First-principles data

Crystal, Symmetry, Case, Method, Remark, E_surf [J/m2]
MgGa2Al2, I4/mmm, "(100) surface, 4.1 Å film", HSE06, doubtful: it includes the strain energy of another functional's geometry, 0.82
ScPd3Au3, R-3, "(10-11) surface, 11.8 Å film", HSE06, doubtful: it includes the strain energy of another functional's geometry, 1.23
(001)-oriented tetragonal Ag3Te2 surface, P-42_1m, film thickness 10.2 Å, BLYP, doubtful: it includes the strain energy of another functional's geometry, 0.11
HfMn4As2, P42/mnm, "(001) surface, 9.4 Å film", HSE06, doubtful: it includes the strain energy of another functional's geometry, 0.20
Hf3Zr6N, Cmc21, "(010) surface, 8.4 Å film", PBEsol, -, 1.89
Pt2Ni5, C2/m, "(100) surface, 7.9 Å film", HSE06, doubtful: it includes the strain energy of another functional's geometry, 1.88
(100)-oriented monoclinic CaMg2Zn9 surface, C2/m, film thickness 12.7 Å, PET-MAD-S 1.6 (machine-learned potential), -, 1.09
(100)-oriented tetragonal BaBiS2F surface, P4/nmm, film thickness 4.2 Å, r²SCAN, -, 0.32
GaAl4PAs4, Imm2, "(010) surface, 10.0 Å film", AM05, doubtful: it includes the strain energy of another functional's geometry, 0.80
(100)-oriented monoclinic SrYAgSe3 surface, P2_1/m, film thickness 8.0 Å, WC, doubtful: it includes the strain energy of another functional's geometry, 0.75
(010)-oriented monoclinic Co2V2O7 surface, C2/m, film thickness 4.2 Å, HSE06, -, 0.63
(110)-oriented cubic Hf2RuRh surface, Fm-3m, film thickness 9.1 Å, r2SCAN+rVV10+SOC, -, 2.17
Au2GeSb, R-3m, "(11-20) surface, 7.9 Å film", r²SCAN, -, 0.63
(11-20)-oriented trigonal Sr6Pt2Pd surface, P-31m, film thickness 11.0 Å, LDA, doubtful: it includes the strain energy of another functional's geometry, 0.84
(11-20)-oriented hexagonal Mo3Ru2Ni surface, P-6m2, film thickness 6.8 Å, PBEsol, -, 2.91
(001)-oriented clinopyroxene CoGeO3 surface, -, film thickness 9.9 Å, GAM, doubtful: it includes the strain energy of another functional's geometry, 0.98
NiAs-type BaO, P63/mmc, "(11-20) surface, 11.2 Å film", HSE06, -, 0.58
(100)-oriented tetragonal Sr2GaNbO6 surface, I4/m, film thickness 5.5 Å, PBEsol, -, 0.99
(110)-oriented tetragonal CrNi5 surface, P4/mmm, film thickness 6.9 Å, MACE-MPA-0 (machine-learned potential), -, 2.85
(100)-oriented orthorhombic Pd6CuZn2 surface, Fmmm, film thickness 4.0 Å, PET-OMAD-S (machine-learned potential), -, 1.71
(0001)-oriented hexagonal CaY3 surface, P6_3/mmc, film thickness 11.4 Å, PBEsol, -, 0.96
ZrCuSn, P-6m2, "(11-20) surface, 6.6 Å film", PET-MAD-S 1.6 (machine-learned potential), -, 1.62
Ni2AgIn2, P-3m1, "(11-20) surface, 8.6 Å film", HSE06, doubtful: it includes the strain energy of another functional's geometry, 1.03
(001)-oriented tetragonal Co2Ge surface, P4/nmm, film thickness 11.7 Å, r²SCAN, -, 1.16
CaRhNiSi2, I-4m2, "(100) surface, 7.9 Å film", LDA, doubtful: it includes the strain energy of another functional's geometry, 1.74
(11-20)-oriented rhombohedral Co2Pt2Ni3 surface, R-3m, film thickness 5.2 Å, PBEsol, -, 2.38
(100)-oriented monoclinic Zr3W3N4 surface, C2, film thickness 15.7 Å, HSE12s, doubtful: it includes the strain energy of another functional's geometry, 2.11
(100)-oriented monoclinic SrLaAgSe3 surface, P2_1/m, film thickness 22.9 Å, LDA, doubtful: it includes the strain energy of another functional's geometry, 0.81
(010)-oriented monoclinic SrLaCuTe3 surface, P2_1/m, film thickness 8.7 Å, PBEsol, -, 0.56
(100)-oriented tetragonal AgCl surface, P4_2/mnm, film thickness 7.1 Å, HSE12, doubtful: it includes the strain energy of another functional's geometry, 0.10
Fe2NiGa, I4/mmm, "(100) surface, 5.2 Å film", PET-OMat-S (machine-learned potential), -, 2.03
(100)-oriented tetragonal Zr2TaGe2 surface, P4/mbm, film thickness 6.9 Å, WC, doubtful: it includes the strain energy of another functional's geometry, 2.55